Calculated properties

Task: estimate the DFT-r2SCAN result for a random alloy of Sc0.233Y0.767Ge (space group Cmcm).
Answer: volume 21.9 Å³ per atom

Task: estimate the DFT-r2SCAN result for a neutral Sr vacancy in Sr2ScF7 (space group P21/c) (site 4e at 0.24 0.06 0.32, Sr-rich).
Answer: unrelaxed E_form 15.66 eV and change in net magnetisation 2 μ_B

Q: What does r²SCAN with HSE06 band edges give for a substitutional In impurity at the Si site (In_Si) in zinc-blende Ge0.5Si0.5 (optimal growth conditions for forming the defect)?
A: The defect formation energy E^f for a mid-gap Fermi level is 0.75 eV.

Task: estimate the r²SCAN with HSE06 band edges result for a substitutional F impurity at the O site (F_O) in monoclinic AgAuO2 (space group P21/c).
Answer: E(+/0) - E_VBM 1.13 eV, E_CBM - E(+/0) 0.68 eV, E(0/−) - E_VBM 1.27 eV and E_CBM - E(0/−) 0.54 eV